DFT results

ordered Sc$_{0.5}$In$_{0.5}$N (Pmmn), (010) slab, 4.6 Å film
functional: DFT (LDA)
remark: doubtful: it includes the strain energy of another functional's geometry
specific surface energy: 1.19 J/m^2

AgLi (P6$_{3}$/mmc), (10$\bar{1}$0) slab, 5.1 Å film
functional: DFT-PBEsol
theoretical energy gap: 0.00 eV

rhombohedral Bi (R-3m), (0001) surface, 3.8 Å film
functional: DFT-PBEsol
conduction band minimum below the vacuum level: 4.23 eV

ordered InSe$_{0.5}$S$_{0.5}$ (P6$_{3}$mc)
functional: PBE+D3(BJ)
unit cell dimension a: 3.951 angstrom
length of lattice vector c: 16.44 angstrom
ρ: 5.091 g/cm3
mean nearest-neighbour (NN) spacing: 2.595 angstrom
average spacing between adjacent layers: 8.220 angstrom

half-Heusler ZrCoSb (F-43m), (110) surface, 8.6 Å film
functional: DFT (r2SCAN)
VBM depth below vacuum: 4.05 eV

AlBN$_{2}$ (Cm), neutral B vacancy (VB) (site 2 of 2), under -0.5% of biaxial strain in the (001) plane (on the ordered crystal's own axes), 32-atom cell
functional: DFT-PBE
mean radial shift ⟨Δr⟩ of the defect's first neighbours (negative if inward): 0.207 angstrom
largest displacement of a host atom: 0.294 angstrom

cubic antiperovskite Ca$_{3}$GeO (Pm$\bar{3}$m)
functional: DFT-PBEsol
B$_{0}$: 63 GPa

NiLa$_{2}$Si$_{3}$ (P$\bar{6}$m2), (11$\bar{2}$0) slab, 4.0 Å film
functional: DFT (LDA)
mean nearest-neighbour (NN) spacing: 2.454 angstrom
film thickness (nucleus to nucleus): 2.358 angstrom
smallest interatomic separation: 2.210 angstrom

HgTe, (110) film, about 12 Å thick, with Se for the outermost Te
functional: DFT-PBEsol
mean nearest-neighbour (NN) spacing: 2.705 angstrom
height difference Δz between the highest and lowest atoms: 9.120 angstrom
shortest interatomic distance between a substituted site and the remainder of the film: 2.629 angstrom

Ta3TiC4 (Pm-3m), Mn substituting for Ti, 1 in 4
functional: PET-OMat-S (machine-learned potential)
substitution energy E$_{sub}$: 2.92 eV

ordered Zr$_{0.5}$Ti$_{0.5}$O$_{2}$ (I$\bar{4}$m2), (100) slab, 3.9 Å film
functional: DFT-PBEsol
mean nearest-neighbour (NN) spacing: 1.894 angstrom
film thickness (nucleus to nucleus): 3.202 angstrom
smallest interatomic separation: 1.779 angstrom

Pb$_{2}$Mg (P$\bar{6}$m2)
functional: DFT-PBEsol
volume per atom: 27.3 Å3/atom